5-layer stack of WSe2 in AbA BcB CaC BcB AbA stacking, stacking sequence read from the bottom up, capital letters denote anions by HSE06 on r²SCAN+rVV10 geometries (remark: not checked against measurements) → site-averaged electrostatic potential difference φ_2 − φ_1 (layers indexed bottom to top) -37.1 mV, site-averaged electrostatic potential difference φ_3 − φ_2 (layers indexed bottom to top) -44.6 mV, site-averaged electrostatic potential difference φ_4 − φ_3 (layers indexed bottom to top) 44.5 mV, site-averaged electrostatic potential difference φ_5 − φ_4 (layers indexed bottom to top) 37.1 mV
a 4-layer stack of WS2 in AbA BcB CaC AcA stacking, sites lettered from the bottom, anions in capitals by r²SCAN+rVV10 (remark: not checked against measurements) → site-averaged electrostatic potential difference φ_2 − φ_1 (layers indexed bottom to top) -46.6 mV, net electron transfer from layer 1 to the overlying layer 2 1.61 ×10¹² cm⁻², site-averaged electrostatic potential difference φ_3 − φ_2 (layers indexed bottom to top) -55.1 mV, net electron transfer from layer 2 to the overlying layer 3 1.69 ×10¹² cm⁻², site-averaged electrostatic potential difference φ_4 − φ_3 (layers indexed bottom to top) -7.4 mV, net electron transfer from layer 3 to the overlying layer 4 0.05 ×10¹² cm⁻²
3L MoS₂ (AbA CaC AbA), stacking sequence read from the bottom up, capital letters denote anions by r²SCAN+rVV10 (remark: not checked against measurements) → site-averaged electrostatic potential difference φ_2 − φ_1 (layers indexed bottom to top) 61.1 mV, net electron transfer from layer 1 to the overlying layer 2 -1.80 ×10¹² cm⁻², site-averaged electrostatic potential difference φ_3 − φ_2 (layers indexed bottom to top) -61.1 mV, net electron transfer from layer 2 to the overlying layer 3 1.80 ×10¹² cm⁻²
3-layer stack of BN in Ab Bc Cb stacking, stacking sequence read from the bottom up, capital letters denote anions by rev-vdW-DF2 with spin-orbit coupling (remark: not checked against measurements) → site-averaged electrostatic potential difference φ_2 − φ_1 (layers indexed bottom to top) 159.0 mV, site-averaged electrostatic potential difference φ_3 − φ_2 (layers indexed bottom to top) -22.6 mV